| compound | system | method | Voronoi spin population of the atom [electrons] |
|---|---|---|---|
| Si | carbon at an interstitial site, charge -1, spin 1/2, about Cs symmetry, nucleus: Si with 4 Si at 2.36 to 2.44 Å, 5.72 Å from the atom with the most spin | DD-PBE0 on HSE06 geometries | 0.038 |